First-principles data

formula, space group, method, remark, formation energy [eV/atom]
rhombohedral ordered ScIn₀.₅Ga₀.₅O₃, "R3, #146", DFT (PBE), doubtful: it includes the strain energy of another functional's geometry, -2.58
tetragonal Na₂MnF₄, "I4/mmm, #139", DFT (PBEsol), -, -2.46
orthorhombic In₃P₂As, "Imm2, #44", PBE+D3(BJ), doubtful: it includes the strain energy of another functional's geometry, -0.20
hexagonal LaAgAu, "P6̄m2, #187", PET-OMat-S (machine-learned potential), -, -0.60
orthorhombic TiFeSn₃, "Cmce, #64", DFT (PBE), -, -0.03
Co2RuPd2Si5, P4mm, TPSS, doubtful: it includes the strain energy of another functional's geometry, -0.42
orthorhombic TaWMo₂As₄, "Pmm2, #25", PET-MAD-S 1.6 (machine-learned potential), -, -0.24
rhombohedral ordered Sc₀.₅Ga₀.₅N, "R3̄m, #166", SevenNet-l3i5 (machine-learned potential), -, -0.97
trigonal ScGa₃Al₂P₆, "P3m1, #156", DFT (PBEsol), -, -0.52
stannite-type Cu₂HgSnS₄, -, DFT-LDA, doubtful: it includes the strain energy of another functional's geometry, -0.42
hexagonal SnZnS₂, "P6̄m2, #187", DFT-LDA, -, -0.53
monoclinic K₂AgF₄ (potassium tetrafluoroargentate(II)), "C2/m, #12", DFT (r2SCAN), doubtful: it includes the strain energy of another functional's geometry, -2.23
tetragonal RuNiAl₂, "P4/mmm, #123", PET-OMat-S (machine-learned potential), -, -0.69
trigonal AgTi₃Se₆, "P3̄m1, #164", SevenNet-l3i5 (machine-learned potential), doubtful: it includes the strain energy of another functional's geometry, -0.96
monoclinic Sc₂GaN₃, "C2/m, #12", revPBE, doubtful: it includes the strain energy of another functional's geometry, -1.30
cubic Lu₃ScS₄, "Pm3̄m, #221", SevenNet-0 (machine-learned potential), -, -1.89